According to vdW-DF3-opt1, ordered Ba0.25Sr0.25Ca0.5ZnSn (space group C2/m, monoclinic) has an E_form of -0.58 eV per atom.
At the OFR2 level, a neutral Mg vacancy in Mg2Pt9Ga (space group P4/mmm) (24-atom cell) shows a D(E) averaged from about 0.4 eV below to about 0.4 eV above EF of 0.776 states/eV per atom.
At the DFT (r2SCAN) level, a V_O^{0} center (next to 1 Mn and 2 Pt) in a sheet of Pt3MnO8 (36 atoms per supercell) (remark: not the ground state) shows a valence band maximum below the vacuum level of 7.40 eV.
According to hybrid DFT (HSE06), a V_Y^{0} center (next to 2 Ca and 10 Y) in Y8Ca (space group I4/mmm, tetragonal) (Y-rich case, periodic cell with 27 atoms) (remark: doubtful: it includes the strain energy of another functional's geometry) has a formation energy of 1.37 eV.
At the BLYP level, the (11-20) facet of HfPbO3 (space group R-3, rhombohedral) (11.0 Å thin film) (remark: doubtful: it includes the strain energy of another functional's geometry) shows a surface formation energy of 0.59 J/m^2.
According to DFT (r2SCAN), a Cr_Pt center in pyrite PtN2 (substituted fraction x = 1/8) (remark: doubtful: the moment doesn't fit the electron count, so bands are partly filled on this k-mesh) has a total spin magnetic moment of the cell of 3.005 μB and a maximum local spin moment of 2.935 μB.
According to hybrid DFT (HSE06), a (11-20) film of CoCuSn4 (about 9 Å thick ({110} on the underlying cubic axes), with Al for the outermost Sn) (remark: doubtful) has a D(E) averaged from about 0.2 eV below to about 0.2 eV above EF of 0.402 states/eV per atom.
According to DFT-PBEsol, ZnRh5Fe4 (space group P4/mmm, tetragonal) has a frequency of the lowest Γ-point optical mode (negative values denote imaginary frequencies) of 76.41 cm^-1.
According to DFT (r2SCAN), ordered Rb0.5Na0.5Mg0.25Cd0.75Bi (space group Fmm2, orthorhombic) has an E_form of -0.42 eV per atom.
According to DFT (r2SCAN), the (001) facet of Au2Nb (space group I4/mmm, tetragonal) (6.0 Å thin film) has an average nearest-neighbor distance ⟨dNN⟩ of 2.847 Å, a film thickness (nucleus to nucleus) of 3.934 Å and a shortest interatomic distance of 2.847 Å.
At the SevenNet-l3i5 (machine-learned potential) level, the (001) surface of alpha-Sr2VO4 (space group I4/mmm) (18.9 Å film) shows a surface formation energy of 0.52 J/m^2.
At the HSE06+D3(BJ) level, Mo2TiWSe7S (space group P1, triclinic) (near configuration) shows a D(E) averaged from about 0.4 eV below to about 0.4 eV above EF of 0.201 states/eV per atom.
According to DFT-PBEsol, PdBaGe2 (space group R-3m, rhombohedral) has a computed E_gap of 0.00 eV.
At the r²SCAN+SOC level, the (111) facet of PtGe2 (space group Fm-3m, cubic) (10.4 Å thin film) shows a WF of 4.48 eV.
According to DFT-PBEsol, a neutral Sb-on-Te antisite (site 1 of 2) in Y6Si2SbTe3 (space group P-1) (36-atom cell) has a D(E) averaged from about 0.4 eV below to about 0.4 eV above EF of 0.218 states/eV per atom.
At the DFT (r2SCAN) level, the (101) facet of Fe3B2 (space group P4/mbm, tetragonal) (3.8 Å thin film) shows a magnetic moment per atom of 1.60 Bohr magnetons per atom.
According to rVV10, a freestanding sheet of MoZnF6 (space group C2/m, monoclinic) (number of layers: 2) has a maximum local spin moment of 1.247 μB.
At the vdW-DF3-opt2 level, Ca3V2O8 (space group C2/m) (remark: doubtful) shows a directionally averaged hole effective mass (harmonic mean) of 2.273 m_0.
According to hybrid DFT (HSE06), eta-Mn3N2 (space group I4/mmm) (remark: not the ground state) has a magnetic moment per atom of 2.34 Bohr magnetons per atom.
At the DFT-PBEsol level, a (11-20) film of Ba5Sr2 (about 10 Å thick ({110} on the underlying cubic axes), with La for the outermost Ba) shows a WF of 2.84 eV.
At the optB88-vdW level, Nb2S (space group C2/m, monoclinic) shows a D(E) averaged from about 0.4 eV below to about 0.4 eV above EF of 0.594 states/eV per atom.
At the r²SCAN+D3(BJ) level, a S_Sn^{0} center (site 2 of 4) in ordered SnS0.75Se0.5Te0.75 (space group P3m1, trigonal) (36 atoms per supercell) shows a D(E) averaged from about 0.4 eV below to about 0.4 eV above EF of 0.179 states/eV per atom.
At the DFT (r2SCAN) level, a P_Te center in Sc4As3Te (space group Cmmm, orthorhombic) (substituted fraction x = 1/4) shows an a-axis lattice constant of 7.846 Å, a cell length b of 11.08 Å, a unit-cell edge length c of 3.914 Å, an avg. dopant–NN distance (6 neighbors) of 2.694 Å and a per-atom volume change ΔV/V0 of -1.843 %.
At the SevenNet-l3i5 (machine-learned potential) level, a Hf_Zr center in InTi2ZrB (space group P2/m, monoclinic) (substituted fraction x = 1/6) shows a ΔE_sub of 0.06 eV.
According to DFT-PBEsol, a slab cut parallel to the (100) plane of Pt8Ti (t ≈ 8 Å, outermost Pt atoms replaced with Ni) has a magnetic moment per atom of 0.28 Bohr magnetons per atom.
At the MACE-MPA-0 (machine-learned potential) level, Ga3Co4V (space group I4/mmm, tetragonal) shows a B0 of 186 GPa.
According to DFT-PBEsol, CuRhZrSi2 (space group F222, orthorhombic) has a mean atomic volume of 14.5 Å3/atom.
At the DFT (LDA) level, the (110) facet of ZnScMg2 (space group P4mm, tetragonal) (13.3 Å thin film) shows a WF of 3.74 eV.
At the r²SCAN+D3(BJ) level, a freestanding sheet of TiS2I2 (space group C2/m, monoclinic) (1L) shows an average nearest-neighbor distance ⟨dNN⟩ of 2.437 Å, a geometric thickness (center to center of the outermost atoms) of 3.849 Å, an a-axis lattice constant of 7.115 Å and a cell length b of 11.83 Å.
At the r²SCAN+D3(BJ)-ATM level, a Ti_Sc center (14-fold site) in AgSc3Mg4 (space group P4/mmm, tetragonal) (substituted fraction x = 1/12) (remark: doubtful: the cells may be in different spin or electronic states, so their differences needn't come from the stated change) shows a ΔE_sub of 0.41 eV.
At the rVV10 level, a sheet of NbReS4 (space group P-1) (2 layers) shows a WF of 5.86 eV.
According to DFT-PBEsol, the (110) surface of Sr2Sn2Bi (space group Cmmm) (8.7 Å film) has a D(E) averaged from about 0.2 eV below to about 0.2 eV above EF of 0.635 states/eV per atom.